Hf2RuSi2 (space group Immm); SevenNet-0 (machine-learned potential) (remark: without LO-TO splitting); top zone-centre optical mode 396 1/cm
ilmenite-type MnNiO₃; PBEsol (remark: without LO-TO splitting); top zone-centre optical mode 638 1/cm